Computed values

## melt-quenched amorphous InGaZnO4 (quench rate 270 K/ps), In atom (bonded to 6 O; 3.41 Å from the defect) at an O vacancy (charge 0; the missing O was bonded to 1 In, 1 Ga and 2 Zn; nearest metals Zn at 1.7 Å, Zn at 1.7 Å, Ga at 1.7 Å, In at 2.4 Å and In at 3.4 Å)
r2SCAN results
remark: such values missed their lab check, which had only other elements; a learned potential made the glass; includes a lasting rearrangement of the glass
¹¹⁵In quadrupole coupling C_Q (eQV_zz/h): -197 MHz
η (EFG): 0.62